1. trigonal Hf₂YN₃ (P3̄m1), compare: mixture: RPBE against the same mixture relaxed again energy in RPBE above the mixture of its competing phases 11 meV per atom